[HSE06] C14 Be₂Re: mean density of states in a window of roughly ±0.4 eV centred on EF = 0.262 states/eV per atom
[SOGGA] Co₂Si (dicobalt silicide) (space group No. 62), Au_Si center, 1 in 8: mean density of states in a window of roughly ±0.4 eV centred on EF = 1.088 states/eV per atom, spin polarization around the Fermi energy = -28.88 %, net spin magnetic moment per cell = 9.901 μB, largest single-site spin moment (m_max) = 1.130 μB
[WC] Pt₇Ag (space group No. 225): mean density of states in a window of roughly ±0.4 eV centred on EF = 1.195 states/eV per atom
[GAM] Nb₂Cr₃Co (space group No. 166): mean density of states in a window of roughly ±0.4 eV centred on EF = 1.399 states/eV per atom
[r2SCAN] GeSiC₃ (space group No. 44): mean density of states in a window of roughly ±0.4 eV centred on EF = 0.082 states/eV per atom
[HSE06] Mg₂RhAl₃ (space group No. 194): mean density of states in a window of roughly ±0.4 eV centred on EF = 0.318 states/eV per atom
[r2SCAN] Zr₃Se₂Te₄ (space group No. 164), Ta_Zr center (next to 6 Te), 1 in 12: mean density of states in a window of roughly ±0.4 eV centred on EF = 0.302 states/eV per atom
[PBEsol] MgY₃C (space group No. 221), neutral V_C center, 40-atom cell: mean density of states in a window of roughly ±0.4 eV centred on EF = 1.066 states/eV per atom
[LDA] Fe₆AlGe (space group No. 187), neutral V_Fe center (site 2 of 2), 24-atom cell: mean density of states in a window of roughly ±0.4 eV centred on EF = 0.919 states/eV per atom, spin polarization around the Fermi energy = -33.97 %, net spin magnetic moment per cell = 36.61 μB, largest single-site spin moment (m_max) = 2.268 μB
[HSE12] CoAgSb₂ (space group No. 164) (remark: doubtful: the run may have ended in a false, metastable or unconverged electronic or spin state): mean density of states in a window of roughly ±0.4 eV centred on EF = 0.311 states/eV per atom
[r2SCAN] pyrite iridium oxide, P_O center, 1 in 16: mean density of states in a window of roughly ±0.4 eV centred on EF = 0.580 states/eV per atom
[PBEsol] MoNi7 (space group Fm-3m): mean density of states in a window of roughly ±0.4 eV centred on EF = 1.409 states/eV per atom, spin polarization around the Fermi energy = -17.05 %, largest single-site spin moment (m_max) = 0.637 μB
[r2SCAN-L] Hf4Ti2Al3C3 (space group C2/c): mean density of states in a window of roughly ±0.4 eV centred on EF = 0.363 states/eV per atom
[PBEsol] U₂Rh₂In (space group No. 127), Pt_Rh center, 8.33% Pt: mean density of states in a window of roughly ±0.4 eV centred on EF = 2.258 states/eV per atom, spin polarization around the Fermi energy = 50.15 %, net spin magnetic moment per cell = 16.21 μB, largest single-site spin moment (m_max) = 1.286 μB
[HISS] Ta₂Cr (space group No. 139), Sb_Cr center, 1 in 9: mean density of states in a window of roughly ±0.4 eV centred on EF = 0.457 states/eV per atom
[HSE06] Au₃In₄ (space group No. 12), neutral V_Au center (next to 1 Au and 7 In), 28-atom cell: mean density of states in a window of roughly ±0.4 eV centred on EF = 0.345 states/eV per atom